Computed values

[DFT-HSE06] YAl3N4 (Cm), Be on Al's site, an ordered alloy, on the 2a site with 4 N neighbours at a mean 1.92 Å (remark: not checked against measurements): emission bandwidth at room temperature for electron capture by a center of charge 0 = 0.58 eV
[r2SCAN+rVV10//rev-vdW-DF2] Al(CH3CH(CH2)CH3)Cp adsorbed on Al-terminated NiAl(100) (remark: the same calculation in rev-vdW-DF2 missed its lab check; an adsorbate's ring lies on the surface, and has nearly left its metal; some starts fell apart, so it may be short-lived): formation energy w.r.t. Al(s) + CH4(g) + H2(g) = 7.07 eV
[ωB97M-V/SMD//B3LYP-D4 with 12 explicit outer waters and a learned potential's vibrations] aqueous conversion of [Co(C2HO4)(H2O)5]²⁺ (octahedral, singlet, ligand bound by 1 carboxyl O, protonated at carboxyl O) to [Co(C2HO4)(H2O)4]²⁺ (octahedral, singlet, ligand bound by 2 carboxyl O, protonated at carboxyl O), balanced by liquid water; ligand, in any protonation state: oxalate (remark: not checked against measurements; unsure by about 10 kJ/mol; a structure keeps a stray imaginary mode): ΔG°(25 °C) = 5.0 kJ/mol
[LAK on r2SCAN geometries] O-doped AlAs (F-43m, 6.8×10²⁰ cm⁻³, 3.12% of As sites substituted), neutral dopants in a periodic supercell, lattice constants fixed at the undoped r2SCAN values, 3m site symmetry, without SOC (remark: not checked against measurements): proportion of the CBM wavefunction residing on O = 0.4 %, CBM spin splitting (minority − majority) = 0.040 eV
[G₀W₀@r2SCAN + r2SCAN relaxation energies] ordered In0.5Al0.5P (P-4m2), Ta replacing Al (Ta_Al) (remark: spin-orbit coupling matters here, and is left out; less sure for a partly filled d or f shell; not converged with the cell's size; not checked against measurements): trap level E_t − E_v (+2/+1) = 0.74 eV
[r2SCAN+rVV10] a single Co adatom on bare InP(110) (remark: this method missed its lab check on metal adatoms; the adatom is only metastable, as it can enter the surface; the adatom is metastable, as it's lower once it enters or rearranges the surface; it lies within the top layers, so is no ordinary adatom): adsorption energy referenced to the isolated gas-phase atom (negative if bound) = -2.920 eV
[DFT-HSE06] InN, C replacing N (C_N), neutral charge state with 1 unpaired electron (remark: rough, as its electronic state depends on the k-points; one k-point may split these falsely by several percent): on-site force constant of C along the softest direction = 8.5 eV/Å², intermediate principal value of the onsite force-constant tensor Φ_ii of the carbon atom = 12.1 eV/Å², C self-force constant along the stiffest principal axis = 14.3 eV/Å²
[r2SCAN molecular dynamics] non-crystalline Si2N2O carrying NH2 (1.7 per nm²), OH (3.4 per nm²) and NH (3.4 per nm²), recoil ejection of Si(NH2) from the surface, Si(NH2) launched outward along the surface normal with 21.56 eV, all its atoms moving at one velocity, 2 Si-O and 1 Si-N surface bonds, Si 2.33 Å below the highest atom, 1.18 nm² cell at 0 K, single run (remark: a learned potential made the glass): ΔE_pot(t = 5.59 fs) = 2.94 eV, ΔE_pot(t = 11.47 fs) = 7.78 eV, ΔE_pot(t = 19.14 fs) = 11.64 eV, ΔE_pot(t = 29.23 fs) = 13.87 eV, ΔE_pot(t = 39.73 fs) = 15.04 eV, ΔE_pot(t = 51.73 fs) = 15.05 eV
[r2SCAN+rVV10 with HSE06 band edges + a hydrogenic model with r2SCAN's band mass] ordered Ga0.5Al0.5Sb (P-4m2), Zn replacing Ga (Zn_Ga), chemically ordered alloy, growth conditions giving the lowest formation energy, Δμ(Zn) = 0 eV, Δμ(Ga) = -0.3 eV with respect to elemental Zn and Ga (remark: not checked against measurements): defect formation energy ΔH_D,q (q = 0, E_F = E_V) = 0.51 eV
[RPBE//r2SCAN+rVV10] Br-terminated Si(100)-(2×1), one Br per dimer atom, etch step (*Si)2(*SiBr)SiBr + Br2(g) → (*Si)2SiBr2 + *SiBr2 (Br2 breaking the Si-Si dimer bond), in-plane supercell area: 1.18 nm2 (remark: r2SCAN+rVV10 missed its lab check on barriers; a ligand bridges two atoms, which the equation doesn't show; a lower path may exist): barrier height for the reverse reaction = 0.34 eV
[transition-state theory on r2SCAN+rVV10] porous organosilicate glass (SiCOH) with two methyl groups to three Si (modelled as Si27C18O45H54), reaction Si-CH3 + CH3OH → Si-OCH3 + CH4 of one molecule with one Si-CH3 bond, at one 1.85 Å bond picked for a low product, with the attacked Si bonded to 3 O and 1 C, and the leaving C to 3 H and 1 Si at angles of 111°, 111° and 112° to the bond (remark: not checked against measurements; the glass is a bond-switching model; may be several orders of magnitude too high; no tunnelling or back reaction): base-10 logarithm of the unimolecular rate constant in s⁻¹ for reaction of the pre-reactive complex at 25 °C = -24.4, log10 of the reaction rate per bond in s⁻¹ at 25 °C, in equilibrium with the gas at 1 bar = -25.2
[RPBE//r2SCAN+rVV10] fluorine-terminated m-HfO2(-111) with a F surface density of 18.3 nm⁻², reaction Hf* + 4 F* + 3 H(Me2amd)(g) → Hf vacancy + HfF(Me2amd)3(g) + 3 HF(g) (Me2amd = N,N'-dimethylacetamidinate) at a top Hf atom (originally bonded to 6 F; already out on the surface, 6.3 Å from its lattice site), rebuilt surface geometry, in-plane cell area 1.31 nm² (remark: r2SCAN+rVV10 missed its lab check on which materials etch; the surface has many rebuilt forms, and lower ones may exist; the surface is metastable, as it has a lower form): overall reaction energy per removed atom = 3.29 eV